First-principles data

Q: What does MVS give for tetragonal Cd₃Mg₂Ba in P4/mmm?
A: The calculated band gap is 0.00 eV.

Task: estimate the HSE06+D3(BJ) result for monoclinic Sn₄HfS₈Se₂ in C2/m ((001) in-plane biaxial strain of +3%).
Answer: calculated band gap 1.52 eV

Task: estimate the r²SCAN result for KCaTi2O6 in P4/mmm.
Answer: calculated band gap 0.00 eV

Task: estimate the optPBE-vdW result for monoclinic NbCaBa₂S₆ in C2/m (P = 2 GPa).
Answer: calculated band gap 0.00 eV

Q: What does rVV10 give for monoclinic C₁₂H₈O₂S in C2/c (P = 1 GPa)?
A: The calculated band gap is 2.65 eV.

Task: estimate the SOGGA result for orthorhombic W₅NbTa₂ in Cmmm.
Answer: calculated band gap 0.00 eV

Q: What does r2SCAN-L give for tetragonal AgIn₄Ni in P4/mmm ((001) in-plane biaxial strain of +1%)?
A: The calculated band gap is 0.00 eV.

Task: estimate the GGA-PBEsol result for tetragonal MnK₂Cl₄Br₂ in I4/mmm.
Answer: calculated band gap 0.68 eV